According to PBE0, the Al-Al pair (Al_Si–Al_Si) in zircon (ZrSiO₄) has a (0/2-) level relative to the valence band maximum of 1.54 eV.